According to r²SCAN, LiBeAs(11-20) surface (space group P6₃mc, #186) (3.8 Å slab) has an electron affinity of 2.6 eV.